Simulation summary

monoclinic NbW₂S₃Te₃ in Cm was studied in rVV10, where its N(E) within ~0.4 eV of EF equals 0.372 states/eV per atom.
Within DFT-r2SCAN, the monoclinic PdCo₃SiGe₃(010) surface in Cm (thickness t = 8.9 Å) is found to have an average nearest-neighbor distance of 2.284 Å, a distance between the top and bottom atomic planes of the slab of 7.999 Å and a minimum interatomic distance of 2.177 Å.
Within HSEsol+SOC, the cubic HfZrMoIr(110) surface in F4̄3m (thickness t = 11.5 Å) (remark: doubtful: it includes the strain energy of another functional's geometry) is found to have a surface energy σ of 2.69 J m-2.
Ga substituting for Zn in NbIrZn in P-62m (1 in 9) was studied in DFT-r2SCAN, where its N(E) within ~0.4 eV of EF equals 0.641 states/eV per atom.
Within DFT-PBEsol, tetragonal HfNb₂VC₄ in I4/mmm is found to have a N(E) within ~0.4 eV of EF of 0.412 states/eV per atom.
hexagonal Bi₂Si₃O₉ in P6₃/m was studied in AM05, where its calculated widest DOS gap near the Fermi level EF equals 3.586 eV and its calculated energy gap between occupied and unoccupied states equals 3.586 eV.
Within DFT-r2SCAN, the point defect V(Mg)[0] in tetragonal MgHf₃Pd₄ in P4/mmm (calculated in a cell of 32 atoms) is found to have a N(E) within ~0.4 eV of EF of 0.710 states/eV per atom.
A neutral C interstitial in Ba6AgN in R-3 (32-atom cell, from the pure elements) was studied in DFT-HSE06 (remark: doubtful: it includes the strain energy of another functional's geometry), where its E_form equals -0.05 eV.
A (001) film of Au₂Cu (~11 Å thick) was studied in DFT-r2SCAN (remark: doubtful), where its N(E) within ~0.2 eV of EF equals 0.239 states/eV per atom.
Within B3LYP, rhombohedral La₃SeO₃ in R3̄ is found to have a calculated E_gap of 1.17 eV.
Within DFT-HSE06, the point defect Ta(V) in tetragonal NbVCu₂Ge₄ in P4mm (substituted fraction x = 1/4) (remark: doubtful: the cell isn't fully relaxed) is found to have an energy of substitution of -0.22 eV.
The point defect W(Mn) in triclinic Ta₂MnSe₄ in P1̄ (substituted fraction x = 1/4) was studied in DFT-PBEsol, where its unit-cell edge length a equals 3.392 Å, its unit-cell parameter b equals 6.280 Å, its c-axis length equals 7.073 Å, its doped-site bond distance d_avg, averaged over the 6 nearest neighbours equals 2.575 Å and its relative change in mean atomic volume equals -0.970 %.